First-principles data

V4Rh5 (I4/mmm, No. 139) by DFT-PBEsol → frequency of the lowest Γ-point optical mode (negative values denote imaginary frequencies) 89.79 cm⁻¹
ordered Ti5Ge1.5Si1.5 (Amm2, No. 38) by DFT-PBEsol → electronic DOS in a window of about ±0.4 eV centered on the Fermi energy 0.715 states/eV per atom
V2Pt (Fmmm, No. 69) by DFT-r2SCAN → unit-cell parameter a 3.752 Å, lattice parameter b 3.753 Å, c-axis lattice parameter 11.89 Å, mass density 11.78 g/cm³, ⟨dNN⟩ 2.653 Å, minimum nearest-neighbour distance 2.653 Å
Mg3ZrCu4 (R-3m, No. 166), Mo dopant on a Zr site (Mo_Zr), 1 in 4 by r2SCAN+SOC (remark: doubtful: it includes the strain energy of another functional's geometry) → energy of substitution 1.63 eV
Pd6SnBi2 (Cm, No. 8) by BEEF-vdW → electronic DOS in a window of about ±0.4 eV centered on the Fermi energy 0.384 states/eV per atom
La3Pt2NiIn3 (P31m, No. 157), neutral Ni-on-Pt antisite (Ni_Pt), 27-atom cell, from the pure elements by rev-vdW-DF2 (remark: doubtful: it includes the strain energy of another functional's geometry) → formation energy 1.63 eV
La3Au4Sn2 (C2/m, No. 12), (010) face, 4.7 Å film by DFT-HSE06 → calculated Eg 0.00 eV
Rh2Pd13 (P-1, No. 2) by OFR2 → electronic DOS in a window of about ±0.4 eV centered on the Fermi energy 1.681 states/eV per atom
Ni6GaAl5 (Cmmm, No. 65), (010) face, 6.1 Å film by DFT-r2SCAN → ⟨dNN⟩ 2.433 Å, slab thickness between the outermost nuclei 4.285 Å, minimum nearest-neighbour distance 2.380 Å
Lu2CAt2 (P-3m1, No. 164) by HSE06+D3 → calculated Eg 0.67 eV
Pt2Se3Te (P3m1), neutral Te-on-Pt antisite (site 4 of 4), 36-atom cell by r2SCAN+D3(BJ) (remark: doubtful: the average over energy may be far from the value at the Fermi level itself, and can even change the other way) → electronic DOS in a window of about ±0.4 eV centered on the Fermi energy 0.306 states/eV per atom
HfPd6Zn5 (Cmmm, No. 65), (010) face, 12.0 Å film by DFT-PBEsol (remark: doubtful) → electronic DOS in a window of about ±0.2 eV centered on the Fermi energy 0.550 states/eV per atom
Ta16Ru2C9 (C2/m, No. 12), close pair by DFT-r2SCAN → electronic DOS in a window of about ±0.4 eV centered on the Fermi energy 0.400 states/eV per atom, binding energy Eb of the defect pair (negative for attraction) 0.156 eV
ZrTiAs2Te2 (Imm2, No. 44), (100) face, 7.2 Å film by TM → E_vac − EF 4.54 eV
CdZnS2 (Pmm2), neutral Cd vacancy (site 2 of 2), 24-atom cell by DFT-r2SCAN → average outward relaxation of the first-neighbor shell around the defect -0.087 Å, maximum host-atom displacement 0.138 Å
RbCd4P2As (R-3m, No. 166) by AM05 → calculated HOMO-LUMO gap 0.000 eV
Mg4In3Ga2, slab model of the (110) surface, about 8 Å thick (on the ordered crystal's own axes), with Al for the outermost In by DFT-PBEsol → electronic DOS in a window of about ±0.2 eV centered on the Fermi energy 0.324 states/eV per atom
AgInSeTe (Cc) by DFT-HSE06 → minimum nearest-neighbour distance 2.618 Å
Fe13Si3 (Pm-3m, No. 221), neutral vacancy on the Fe sublattice (V_Fe) (site 2 of 4), 32-atom cell by DFT-HSE06 → electronic DOS in a window of about ±0.4 eV centered on the Fermi energy 0.390 states/eV per atom, spin polarization ratio near the Fermi energy -36.14 %, total magnetic moment per cell 65.74 μ_B, maximum local spin moment 3.026 μ_B
KCuHfS3 (Cmcm, No. 63), neutral Hf-on-Cu antisite (Hf_Cu), 36-atom cell, from the pure elements by SOGGA (remark: doubtful: it includes the strain energy of another functional's geometry) → formation energy 0.29 eV
TiIrZn2 (F-43m, No. 216) by PET-MAD-S 1.6 (machine-learned potential) → frequency of the lowest Γ-point optical mode (negative values denote imaginary frequencies) 119.5 cm⁻¹
Ba2CuWO6 (I4/mmm, No. 139), neutral O interstitial (O_i), 30-atom cell by DFT-r2SCAN → total magnetic moment per cell 3 μ_B, maximum local spin moment 0.795 μ_B
YHf5N6 (C2/m, No. 12), (010) face, 9.6 Å film by DFT-PBEsol → E_vac − EF 3.32 eV
Ag2In2GeO6 (C2/m, No. 12), (010) face, 9.5 Å film by DFT-HSE06 → calculated direct gap Eg,dir 1.803 eV